We ran ωB97M-V//r2SCAN+rVV10 on Cl2 on amorphous SiO2 with 4.1 Si-CH3 groups/nm² (molecularly adsorbed at 0.69 per nm²) (remark: not checked against measurements; one small patch, and a learned potential made the glass; at best metastable, as a reacted form is lower in r2SCAN+rVV10) and found that its adsorption energy (negative if bound) is -0.36 eV.

We ran r2SCAN+rVV10 on rescaled PBEsol geometries on the Cd solute atom at the (111) surface of Ni (space group Fm-3m, #225) (substitutional Cd on a first-layer Ni site at the base of the {100}-microfaceted (A) step of unreconstructed (557), terrace width 12.0 Å, Cd spacing 7.3 Å along the step) and found that its local magnetic moment on Cd is 0.0 μB.

We ran rev-vdW-DF2 on r2SCAN+rVV10 geometries on the reaction Si-N + CH3OH → Si-OCH3 + H-N of one molecule with one Si-N bond in hydrogenated amorphous silicon carbonitride (SiCN:H) with 39% H (modelled as Si36N22C28H54) (at one 1.77 Å bond picked as typical, with the attacked Si bonded to 1 N and 3 C, and the leaving N to 3 Si at angles of 113° and 119° to the bond) (remark: not checked against measurements; the glass is a bond-switching model) and found that its reactant complex energy with respect to the isolated molecule and the empty glass is -0.32 eV.

We ran r2SCAN+rVV10 on the etch step (*Si)3SiCl + MeOH(g) → (*Si)3Si(OCH3) + HCl(g) (MeOH replacing Cl) on Si(111) surface with each topmost Si atom bonded to one Cl atom (cell area 1.15 nm²) and found that its Δμ⊥ per cell (initial surface → TS, outward positive) is 0.29 e Å, its q_Hirshfeld(reacting Si, TS) is 0.15 e, its q_Hirshfeld(reacting Cl, TS) is -0.18 e, its q_Hirshfeld(reacting O, TS) is -0.11 e, its q_Hirshfeld(reacting H, TS) is 0.10 e and its post-reaction outward dipole of the simulation cell minus that of the pre-reaction surface (any gas-phase product excluded) is 0.18 e Å.

We ran optB88-vdW//r2SCAN+rVV10 on the reaction HfCp2Cl2 → Hf(C5H5)2Cl* + Cl* (HfCp2Cl2 = dichlorobis(cyclopentadienyl)hafnium) at a full inhibitor layer of aniline (bound by aniline → C6H6N* + ½ H2; 5.4 per nm²), less one molecule per cell, on bare Cu(111) slab (surface cell area 1.48 nm²) (remark: not checked against measurements; a surface atom is drawn up, over an unknown barrier; from a constrained structure, not a true saddle) and found that its energy of the transition state with respect to the separated reactants is 1.74 eV, its activation barrier from the adsorbed state is 2.57 eV and its shift of the transition-state energy by the inhibitor, inhibited less uninhibited surface, each at its best site is 2.07 eV.

When AlMe2Cl adsorbed on bare monoclinic HfO2(001) (molecularly adsorbed at 0.95 per nm²) is calculated with RPA+rSE@PBEsol//r2SCAN+rVV10 (remark: not checked against measurements; counts from the monomer, though the vapour can be largely dimers; the surface is metastable, as it has a lower form; a bond of the surface opens), the adsorption energy (negative if bound) is -3.22 eV.

When a Ga atom (bonded to 5 O; 3.29 Å from the defect) at an O vacancy holding one H (charge +1; as H on metal; the missing O was bonded to 2 Ga and 2 Zn; nearest metals Ga at 1.9 Å, Zn at 2.0 Å, Zn at 2.3 Å, Ga at 2.4 Å and Ga at 3.2 Å) in amorphous Ga-Zn oxide (Ga:Zn = 5:1) is calculated with DFT (r2SCAN) (remark: not checked against measurements; a learned potential made the glass; without the cell's charged background, about 0.2 eV higher per unit of positive charge; with the core hole its sign may differ), the initial-state Ga 1s core-level binding energy shift relative to the Ga average in the defect-free film is 0.14 eV and the defect-induced initial-state shift in the Ga 1s binding energy of the same atom is 0.05 eV.

When Mg-doped polar orthorhombic HfO2 (Pca2₁) with Mg on 6.25% of cation sites and charge-compensating vacancies on 3.12% of O sites (single-domain (001) epitaxial film at +2% in-plane biaxial strain, single Hf30Mg2O62 SQS, 1 ∥ long axis, 3 ∥ polarization defined relative to the fluorite phase) is calculated with DFT (PBEsol) (remark: not checked against measurements), the C44 is 72 GPa, the C55 is 64 GPa and the C66 is 89 GPa.

When an O atom (bonded to 1 In and 2 Ga; 3.35 Å from the defect) at an O vacancy holding one H (charge -1; as H on metal; the missing O was bonded to 2 In and 1 Zn; nearest metals Zn at 1.7 Å, In at 1.7 Å, In at 2.3 Å, Zn at 3.2 Å and In at 3.3 Å) in a-InGaZnO4 at a low density of 5.53 g/cm³ is calculated with DFT (r2SCAN) (remark: not checked against measurements; a learned potential made the glass; metals trap two of the electrons, and in HSE06 such forms are almost never as stable as charge +1; without the cell's charged background, about 0.2 eV higher per unit of positive charge; with the core hole its sign may differ), the initial-state O 1s core-level binding energy shift relative to the O average in the defect-free film is 0.08 eV and the defect-induced initial-state shift in the O 1s binding energy of the same atom is -0.03 eV.

When the protonolysis reaction SiCl4(g) + N2H4(g) → SiCl3NHNH2(g) + HCl(g) is calculated with r2SCAN-D4//ωB97X-D3(BJ) (remark: the same calculation in ωB97M-V missed its lab check on activation energies), the enthalpy of activation at 298 K (singlet pathway, from separated reactants) is 45.2 kJ mol⁻¹.

When the (31-40)-oriented 180° domain wall in GaN with the wurtzite structure (an IDB* broken by a kink at every 3.5 cells, which steps forward by shifting these kinks along, with both directions across the polar axis strained by -1%) is calculated with r2SCAN+rVV10 (remark: not checked against measurements), the wall energy is 404.5 mJ/m², the areal energy barrier for rigid domain-wall motion by one step is 166.8 mJ/m², the Ec for barrierless motion of the whole domain wall (0 K) is 28 MV/cm and the difference in polarization between the domains on either side of the wall is 276.6 μC cm⁻².

When a near-interface Si dangling bond with three O neighbours in SiO2/Si(001) (model 2) (2.6 Å from interface 1 on the amorphous SiO2 side) is calculated with hybrid DFT (HSE06) (remark: one site in one model), the net spin magnetic moment in charge state -1 is 0.00 μB, the length of the shortest bond formed by the Si atom, with O, charge state -1 is 1.717 Å and the IAO atomic charge of Si for the defect in charge state -1 is 0.83 e.